DFT results

## oxygen vacancy (V_O) in the vicinity of the Si$_{4}$O$_{5}$N$_{2}$/Si(001) interface, 1.9 Å into the amorphous Si4O5N2 from interface 1, total charge 0, reaction: Si-Si + HF → Si-F + H-Si
HSE06 results
remark: one path at one site in one model; not checked against measurements
forward barrier: 0.76 eV
reverse barrier: 2.28 eV
reaction energy (final less initial state): -1.52 eV

## interface between SiO$_{2}$ and Si(001), Si dangling bond (backed by three Si, a centre of the Pb family) near the interface, 0.9 Å into the Si from interface 1, total charge 0, reaction: Si-H + HF → Si-F + H2
HISS results
remark: one path at one site in one model; not checked against measurements
forward barrier: 1.64 eV
reverse barrier: 2.42 eV
reaction energy (final less initial state): -0.78 eV

## oxygen vacancy (V_O) in the vicinity of the GeO$_{2}$/Ge(001) interface, 5.1 Å into the amorphous GeO2 from interface 2, total charge 0, reaction: Ge-Ge + HF → Ge-F + H-Ge
HSE06 results
remark: one path at one site in one model; may include a change elsewhere in the stack; not checked against measurements
forward barrier: 1.10 eV
reverse barrier: 1.98 eV
reaction energy (final less initial state): -0.89 eV

## normal Al-O bond close to the amorphous Al$_{2}$O$_{3}$/SnO(001) interface, 0.4 Å into the amorphous Al2O3 from interface 1, total charge 0, reaction: Al-O + H2O → Al-OH + H-O
HSE06+D3(BJ) results
remark: one path at one site in one model; may include a change elsewhere in the stack; not checked against measurements
forward barrier: 0.27 eV
reverse barrier: 1.44 eV
reaction energy (final less initial state): -1.16 eV

## O vacancy near the interface of SiO$_{2}$ on Si-strained Si$_{0.75}$Ge$_{0.25}$(001), 5.7 Å into the amorphous SiO2 from interface 1, total charge 0, reaction: Si-Si + HCl → Si-Cl + H-Si
r2SCAN+rVV10 results
remark: one path at one site in one model; an end point may not be fully relaxed; may include a change elsewhere in the stack; more than one step, with one saddle converged; the reactants have a lower arrangement; not checked against measurements
forward barrier: 1.33 eV

## Ga dangling bond back-bonded to three N atoms near the interface of SiO$_{2}$ on the polar faces of Al$_{0.25}$Ga$_{0.75}$N, 0.6 Å into the Al0.25Ga0.75N from interface 1, the metal face, (0001), of Al0.25Ga0.75N against SiO2, total charge 0, reaction: Ga• + H2O → Ga-OH + H
r²SCAN results
remark: one path at one site in one model; the released atom ends up bonded, not free; more than one step, with one saddle converged; not checked against measurements
forward barrier: 1.62 eV